Computed values

The (001) surface of titanium iridium oxide (Ti3IrO) (#63) was studied in r2SCAN, where its surface energy equals 2.08 J/m².
Within Boltzmann equation in r²SCAN, lithium titanium oxide (Li4Ti5O12) (#15) is found to have a ratio of the best direction's lattice thermal conductivity to the worst's at 300 K by the Boltzmann equation in r2SCAN of 1.55, a lattice thermal conductivity in r2SCAN at 300 K in the worst direction of 1.64 W/(m K), a mean width of the phonons, as a share of their frequency, at 300 K by the Boltzmann equation in r2SCAN of 7.82 % and a mean lattice thermal conductivity at 300 K by the Boltzmann equation in r2SCAN of 2.09 W/(m K).
magnesium cadmium selenide (Mg2CdSe3) (#9) (carriers: holes) was studied in HSE06, where its hole mass in HSE06, in the lightest direction equals 0.95 mₑ, its hole mass in HSE06, in the heaviest direction equals 1.29 mₑ, its assured density-of-states mass of the holes in HSE06 equals 1.49 mₑ, its complexity factor of the holes in HSE06 equals 1.5, its assured complexity factor of the holes in HSE06 equals 1.5 and its least vertical distance from the holes' band to the next, near its edge, in HSE06 equals 0.01 eV.
Within r²SCAN+rVV10, intermetallic BaAu2Sn2 (#129) is found to have a theoretical band gap of 0.00 eV.
Within the Bethe-Salpeter equation for an X-ray absorption spectrum (on r²SCAN's bands), CaMgF4 (C2/c) is found to have a cross-section at the first peak of the F K edge by the Bethe-Salpeter equation of 1.33 Mb.
neodymium copper nickel oxide (NdCu3Ni4O12) (#204) was studied in r2SCAN, where its bulk modulus equals 222 GPa.
Within r2SCAN, bismuth cobalt oxide (BiCo2O6) (#162) is found to have a resistivity times mean free path of 24.7 10⁻¹⁶ Ω m², a resistivity times mean free path, along the best axis of 15.3 10⁻¹⁶ Ω m², a resistivity times mean free path, along the worst axis of 35.7 10⁻¹⁶ Ω m² and a spin polarisation of the current, negative for the minority spin of 10 %.
Within r2SCAN, Sc3Ge7 (Cmmm) is found to have a spread of the superconducting gap over the Fermi surface in r2SCAN, with any correction for spin-orbit coupling of 61 %, a London penetration depth without defects in r2SCAN, with any correction for spin-orbit coupling of 52 nm, a coherence length without defects of 455 nm, a product of λ and the phonons' mean square energy in r2SCAN, with any correction for spin-orbit coupling of 169 meV² and a logarithmic mean energy of the phonons that couple in r2SCAN, with any correction for spin-orbit coupling of 15.0 meV.
Within r2SCAN, copper gallium chloride (CuGaCl4) (#112) is found to have a shear modulus of 7 GPa and a Young's modulus of 19 GPa.
Within r2SCAN, Ca5Al2 (Ibam) is found to have a formation energy of -0.17 eV per atom.
Within Boltzmann equation in PET-MAD, on a structure that the potential relaxed and DFT didn't, Cd2Ge2As3P (C2) (temperature: 300) is found to have a share of the lattice thermal conductivity that is tunnelling between modes at 300 K by the Boltzmann equation in a learned potential of 0.74 %, a share of the heat-carrying phonons' scattering that is by four-phonon collisions at 300 K by the Boltzmann equation in a learned potential of 10.7 %, a free path beyond which half of the heat is carried at 300 K by the Boltzmann equation in a learned potential of 195.6 nm, a lattice thermal conductivity along a at 300 K by the Boltzmann equation in a learned potential of 7.85 W/(m K), a lattice thermal conductivity along b at 300 K by the Boltzmann equation in a learned potential of 7.38 W/(m K) and a lattice thermal conductivity along c at 300 K by the Boltzmann equation in a learned potential of 7.80 W/(m K).
intermetallic PtAg4 (#166) was studied in r2SCAN, where its shear modulus equals 41 GPa and its Young's modulus equals 110 GPa.